| compound | space group | method | lightness in the CIE L*a*b* color space | redness (a*) | CIELAB b* (+ yellow, − blue) | CIELAB chroma |
|---|---|---|---|---|---|---|
| Cu6AgZn12 | R-3 | r²SCAN | 87 | 0.00 | 1 | 1 |
| CmAuAl4Ge2 | R-3m | r²SCAN | 75 | -1 | 0.00 | 1 |
| CrNiRhPt | Pmmm | r²SCAN | 85 | 0.00 | -2 | 2 |
| Nb4WMo5 | P4/mmm | r²SCAN | 79 | 2 | -1 | 2 |
| Pd8Ga2Si | C2/m | r²SCAN | 80 | -1 | 6 | 6 |
| Sc4P3 | I-43d | r²SCAN | 67 | 2 | -1 | 2 |
| Ba4Re6O19 | I23 | r²SCAN | 50 | 5 | 23 | 23 |
| Sr2MgGa2 | C2/m | r²SCAN | 77 | 2 | 0.00 | 2 |
| alpha-CaGe2 | - | r²SCAN | 74 | 1 | -4 | 4 |
| LaPt2Al | P63/mmc | r²SCAN | 71 | 12 | -2 | 12 |
| CaAg2Ga6 | Immm | r²SCAN | 83 | -1 | 1 | 1 |
| Ba4RhGa3 | Pmm2 | r²SCAN | 76 | 1 | 2 | 2 |
| YScHf2P4 | P2/m | r²SCAN | 64 | 0.00 | -7 | 7 |
| Y4SiPS2 | P2/m | r²SCAN | 62 | 1 | 2 | 2 |
| Y6Ge3SeS2 | C2/m | r²SCAN | 65 | 2 | 1 | 2 |
| Ti2CuAl3 | R-3m | r²SCAN | 78 | -1 | 5 | 5 |